Calculated properties

Formula & Symmetry & Method & Result \\
\hline
ThPd$_{5}$Cu$_{2}$ & I4/mmm & r2SCAN meta-GGA & reflectivity for light of wavelength 450 nm 54 %; reflectivity for light of wavelength 550 nm 55 %; reflectivity for light of wavelength 633 nm 58 %; reflectivity for light of wavelength 650 nm 58 % \\
ordered Na$_{2}$Se$_{0.8}$S$_{0.2}$ & I4/m & HSE06 hybrid DFT & calculated energy band gap 3.1 eV \\
Pu$_{2}$ClF$_{4}$ & R$\bar{3}$m & r2SCAN meta-GGA & net magnetization 1.11 T; electron spin polarisation at ε$_{F}$ 100 % \\
RhPtIn2 & P4/mmm & r2SCAN meta-GGA & DOS at E$_{F}$ 0.34 per eV per atom \\
Ba3LaLuS6 & R-3c & r²SCAN+rVV10 shifted to the HSE06 gap & refractive index at 589 nm (E ⊥ c) 2.37; refractive index n$_{c}$ at 589 nm 2.50 \\
Sr$_{5}$Cr$_{3}$O$_{12}$F & P2$_{1}$ & r²SCAN+U & net magnetization 0.11 T \\
Tl$_{2}$GeCl$_{4}$ & I4/mmm & r²SCAN+rVV10 & energy separation between the two highest valence bands 2.66 eV \\
Sr$_{2}$NiSn$_{6}$ & Amm2 & r2SCAN meta-GGA & unscreened Drude plasma energy 4.32 eV; minimum principal-axis bare plasma energy ħω_p,min 1.57 eV; energy of the lowest-lying plasmon 12.62 eV; −Re(ε)/Im(ε) at a wavelength of 633 nm 0.08; percentage of solar radiation absorbed by an opaque slab 40 %; daylight transmission at 10 nm thickness 28 % \\
CeZnGeH & P3m1 & r2SCAN meta-GGA & occupation n_4s per Ge atom 1.4; band center ε_4s − E$_{VBM}$ of occupied Ge states -8.66 eV; occupation n_4p per Ge atom 3.5; band center ε_4p − E$_{VBM}$ of occupied Ge states -2.26 eV; occupation n_1s per H atom 1.2; band center ε_1s − E$_{VBM}$ of occupied H states -4.94 eV \\
La4YCu5 & P4/mmm & r2SCAN meta-GGA & first-neighbor distance r(Y–Cu) 2.98 Å; first-neighbor distance r(La–Cu) 3.14 Å \\
MgIn$_{5}$Sn & P4/mmm & r2SCAN meta-GGA & absorption cross section per particle volume (C$_{abs}$/V) for a small sphere immersed in water, 400 to 700 nm 5.5 μm²/μm³; absorption cross section per particle volume (C$_{abs}$/V) for a small sphere immersed in water, 700 to 1350 nm 1.6 μm²/μm³ \\
InSn(BF$_{4}$)F$_{2}$ & C2 & r²SCAN+rVV10 & CB effective mass m$_{n}$* within the layers 1.1 m0; conduction-band density-of-states effective mass 1.9 m0; effective conduction band density of states (300 K) 6.5e+19 cm^-3; ΔE to next CB 0.97 eV; valence-band hole effective mass 1.0 m0; in-plane effective mass of holes 2.5 m0 \\
GdRu$_{2}$B$_{2}$ & Fddd & r2SCAN meta-GGA & Drude plasma frequency 2.89 eV; root-mean-square Fermi velocity 3.92 ×10⁵ m/s; figure of merit ρ$_{0λ}$ 25.1 ×10⁻¹⁶ Ω m²; ħω_p,min 1.85 eV; largest principal value of ω$_{p}$ 3.47 eV; ρλ along the most favorable axis 18.5 ×10⁻¹⁶ Ω m² \\
Y3ZnSi3 & Imm2 & r2SCAN meta-GGA & magnetic moment per atom 0.1 μB per atom \\
TaMo$_{4}$ & I4/mmm & r2SCAN meta-GGA & DOS at E$_{F}$ 0.37 per eV per atom \\
Nb$_{2}$W$_{4}$Si$_{5}$ & Ibam & r2SCAN meta-GGA & calculated energy band gap 0.0 eV \\
Bi$_{2}$ZnS$_{4}$ & C2/m & r2SCAN meta-GGA & elastic modulus c$_{44}$ 2.6 GPa; elastic modulus c$_{55}$ 19.2 GPa; elastic modulus c$_{66}$ 27.4 GPa; elastic modulus c$_{15}$ -3.2 GPa; elastic modulus c$_{25}$ 0.4 GPa; elastic modulus c$_{35}$ -0.3 GPa \\
SrTi(PO$_{4}$)$_{2}$ & C2/m & r2SCAN meta-GGA & size of the Ti NMR quadrupolar coupling C$_{Q}$ 29.4 MHz; highest zero-field quadrupole resonance frequency of the Ti nuclei 6.29 MHz; electric field gradient (EFG) V$_{zz}$ at phosphorus nuclei -2.91 ×10²¹ V/m²; phosphorus electric field gradient (EFG) asymmetry parameter 0.13 \\
ordered Hf$_{0.25}$Ti$_{0.75}$Ga & Pmma & r2SCAN meta-GGA & magnetic moment per atom 0.0 μB per atom \\
CaCoOsO6 & P312 & r²SCAN+U & mean Bader charge on calcium atoms 1.68 e; mean Bader charge on cobalt atoms 1.56 e; mean Bader charge on osmium atoms 2.74 e; mean Bader charge on oxygen atoms -1.00 e \\
RbBi(SeO$_{4}$)$_{2}$ & R$\bar{3}$ & r2SCAN meta-GGA & heat of formation -1.1 eV/atom \\
Sr4Mg3Al5 & P63/mmc & r2SCAN meta-GGA & occupation n_3p per Al atom 2.7; centre of gravity of the occupied Al 3p states with respect to the Fermi energy -2.40 eV \\
TiW$_{5}$Cr$_{6}$ & Immm & r2SCAN meta-GGA & magnitude of the spin contribution to the titanium magnetic moment in the presence of SOC 0.21 μ_B; magnitude of the spin contribution to the tungsten magnetic moment in the presence of SOC 0.22 μ_B; magnitude of the spin contribution to the chromium magnetic moment in the presence of SOC 0.53 μ_B; net spin moment with SOC 1.48 μB per formula unit \\
PbO & Pmn2$_{1}$ & r²SCAN+rVV10 & m$_{e}$*[001] 0.25 m0; electron effective mass along the a axis 0.31 m0; m$_{e}$* along b 0.53 m0 \\